Simulation summary

- AgCu2AuSn2 (No. 107), +3.6% shear deformation between [110] and [001]: vdW-DF-cx DOS near E_F (about ±0.2 eV) 0.307 states/eV per atom, strain energy E_s 0.909 meV/atom, stress in shear 0.407 GPa
- GeSe2 (No. 166): HSE06+D3(BJ) (remark: doubtful: it relaxed to a cell whose proportions differ from the given one's by over 8%) DOS near E_F (about ±0.2 eV) 0.148 states/eV per atom
- Mn2SiSe4 (No. 65): AM05 DOS near E_F (about ±0.2 eV) 0.204 states/eV per atom, maximum site-projected spin moment 4.112 μ_B
- Zr4C2SSe (No. 187): r2SCAN+SOC DOS near E_F (about ±0.2 eV) 0.204 states/eV per atom